According to r2SCAN meta-GGA, the point defect Mg$_{Nb}$ in ferroelectric lithium metaniobate (space group R3c, no. 161) has a nearest-neighbour Mg–O distance, charge state +2 of 1.86 Å, a magnitude of the Mg displacement from its lattice site for defect charge +2 of 0.72 Å, a nearest-neighbour Mg–O distance, charge state +1 of 1.90 Å, a magnitude of the Mg displacement from its lattice site for defect charge +1 of 0.56 Å, a nearest-neighbour Mg–O distance, charge state -3 of 2.03 Å and a magnitude of the Mg displacement from its lattice site for defect charge -3 of 0.08 Å.